DFT results

Within HSE06, Mn substituting for Zn in chalcopyrite ZnSiAs2 (I-42d) (1 in 10) is found to have a substitution energy of 0.08 eV.
Within PBEsol, a neutral Ti monovacancy (site 1 of 2) in hexagonal CuGaN₂Ti₄ (#187) (32-atom cell) is found to have a density of states within about 0.4 eV of the Fermi level of 0.597 states/eV per atom.
Within PBEsol, BaSi4O9 (P-6c2) is found to have a median energy of the optical transitions of 12.18 eV.
Si-site Cu in 1T-silicon ditelluride (1 in 9) was studied in PET-OMat-S (machine-learned potential) (remark: doubtful: it includes the strain energy of another functional's geometry), where its substitution energy equals 0.15 eV.
Within r²SCAN+SOC, orthorhombic CaIrSr₂ (#62) is found to have a volume of 33.6 Å³ per atom.
Within MACE-MPA-0 (machine-learned potential), a neutral Hf-on-Sc antisite in YScHf2P4 (P2/m) (32-atom cell, from the pure elements) is found to have a formation energy of 0.67 eV.
A neutral Ga monovacancy (8-fold site) in tetragonal Ga₄PdSc₅ (#123) (40-atom cell, from the pure elements) was studied in r²SCAN+D3(BJ)-ATM (remark: doubtful: it includes the strain energy of another functional's geometry), where its formation energy equals 1.36 eV.
Within PBEsol+DMFT, a (110)-oriented surface of cubic CoGaMnPt (#216) (6.3 Å film) is found to have a computed band gap of 0.00 eV.
Sc4Mo4B5C (P1) was studied in PET-OMAD-S (machine-learned potential), where its bulk modulus equals 130 GPa.
Sn-site In (site 1 of 4) in monoclinic Si₃Sn₂ (#8) (1 in 12) was studied in PET-OMAD-S (machine-learned potential), where its substitution energy equals 0.28 eV.
monoclinic Au₃PdW (#8) was studied in PBEsol, where its reflectance at 589 nm equals 55.31 %, its refractive index at 589 nm equals 4.330, its extinction coefficient at 589 nm equals 3.216, its refractive index at 193 nm equals 1.463 and its extinction coefficient at 193 nm equals 2.002.
A neutral Sr vacancy in Sr2Ag4ZnAl3 (P-4m2) (40-atom cell) was studied in r2SCAN, where its density of states within about 0.4 eV of the Fermi level equals 0.513 states/eV per atom.